Computed values

Task: estimate the r²SCAN+D3(BJ) result for Mg2Al2Te5 in P-3m1.
Answer: density 4.604 g/cm³, mean distance to the nearest neighbour 2.684 Å, lattice constant a 4.204 Å, lattice constant c 17.45 Å and mean distance from the Mg site to its 6 nearest neighbours 2.919 Å

Task: estimate the AM05 result for hexagonal ScAuAl in P-62c, no. 190 (-1.6% biaxial strain in the (10-10) plane).
Answer: density of states within about 0.4 eV of the Fermi level 0.433 states/eV per atom